An ordered monolayer of the thiol C2H6S (R-SH → RS* + H*, R = ethyl, H* on a surface anion) on unmodified HfO2(001) in the monoclinic phase was studied in rev-vdW-DF2 (remark: this kind of calculation missed its lab check), where its most favorable packing density by energy per molecule (2.53 or 3.79) equals 2.53 molecules/nm².
substitutional N_O defect at the (100) 180° domain wall of Pca2_1 Hf0.5Zr0.5O2 (with the tetragonal pattern reversed and the polar layers in register, cations ordered in planes that alternate along c, charge -1, defect at (0.25, 0.75, 0.25) of the non-polar parent's cell, 3-fold O site, one defect per 51 Å² of wall, wall moving with oxygen crossing the cation plane) was studied in LDA on r2SCAN+rVV10 geometries (remark: not checked against measurements), where its intrinsic domain-wall motion barrier (no defect) for the same wall area equals 0.138 eV.
The reaction Si-O + H2 → Si-H + H-O of one molecule with one Si-O bond in HfSiO4 in the amorphous state (attack at the Si of one SiO4 unit, 1.62 Å bond taken as typical, leaving O shared by 2 Si with a bridging angle of 133°) was studied in r2SCAN+rVV10 (remark: this method missed its lab check on reaction energies; a learned potential made the glass; other bonds change too; the search is unsure in glasses with a metal), where its overall reaction energy from the free gas molecule and guest-free glass to the product (negative if downhill) equals 1.29 eV.
Within CCSD(T)//ωB97X-D3(BJ), the unimolecular decomposition of SnFBr(g) to SnBr(g) and F(g) (remark: not checked against measurements) is found to have a dissociation energy at 0 K of 5.06 eV.